Calculated properties

[Ag(NO3)2(H2O)2]- in aqueous media, roughly seesaw, singlet, ligand bound by 2 O; ligand, in any protonation state: nitrate by ωB97M-V/SMD//B3LYP-D4 with no outer waters => intrinsic atomic orbital (IAO) charge of the Ag atom 0.76 e, mean intrinsic atomic orbital (IAO) charge per NO3 ligand -0.88 e, mean q_IAO per H₂O ligand 0.01 e, partial charge on the most positive H atom from intrinsic atomic orbital analysis 0.422 e